| compound | space group | system | functional | remark | segregation energy per Y atom from the bulk to the relaxed fracture surface (negative for an embrittler) [eV] | relaxed (W_sep − W_sep,pure)/W_sep,pure [%] |
|---|---|---|---|---|---|---|
| Mo | Im-3m | cleavage through a sheet of Y on Mo sites in the (100) plane, 2.52 Y per nm² or 1 per 4 primitive cells of the plane, neutral cell, cut between atomic planes 1.58 Å apart | r²SCAN | this method missed its lab check; r2SCAN probably overstates the clean faces' magnetism | -3.45 | -20.5 |